{"formula": "VNbSe4", "sg": "P2/m", "xc": "vdW-DF-cx", "magnetic moment [μB/atom]": 0.2}